{"formula": "IGZO", "sg": "R3m", "case": "Y on the Zn site, ordered model, q = +1, n_def = 1×10²⁰ cm⁻³, without phonon-carrier scattering", "xc": "HSE06 (partly with r2SCAN force constants) + T-matrix and Boltzmann transport", "remark": "the same calculation in r2SCAN missed its lab check on dopants that give free carriers; the real, disordered material conducts heat much less well", "average phonon-defect scattering rate at 0.5 THz due to the mass difference only [ns⁻¹]": 0.00063, "average phonon-defect scattering rate at 1 THz due to the mass difference only [ns⁻¹]": 0.011, "average phonon-defect scattering rate at 1.5 THz due to the mass difference only [ns⁻¹]": 0.067, "average phonon-defect scattering rate at 2 THz due to the mass difference only [ns⁻¹]": 0.31, "average phonon-defect scattering rate at 3 THz due to the mass difference only [ns⁻¹]": 4.4, "average phonon-defect scattering rate at 4 THz due to the mass difference only [ns⁻¹]": 14}
{"formula": "4H-carborundum", "sg": "P63mc", "case": "H on the C site, polytype 4H, site C(k), defect charge +1, H off-site after relaxation, free-carrier scattering excluded, 1E20 defects/cm3", "xc": "r2SCAN + T-matrix and Boltzmann transport", "remark": "this method missed its lab check on dopants that give free carriers", "average phonon-defect scattering rate at 2 THz due to the mass difference only [ns⁻¹]": 0.010, "average phonon-defect scattering rate at 3 THz due to the mass difference only [ns⁻¹]": 0.051, "average phonon-defect scattering rate at 4 THz due to the mass difference only [ns⁻¹]": 0.16, "average phonon-defect scattering rate at 6 THz due to the mass difference only [ns⁻¹]": 0.79, "average phonon-defect scattering rate at 8 THz due to the mass difference only [ns⁻¹]": 2.6, "average phonon-defect scattering rate at 12 THz due to the mass difference only [ns⁻¹]": 5.8}